tetragonal zircon BiVO4 (I41/amd); MS1; formation energy per atom -2.0 eV atom⁻¹
Cd2Si2PSb3 (C2, no. 5); PBEsol0+SOC; lowest zone-center optical phonon frequency (negative if imaginary) 46.00 cm-1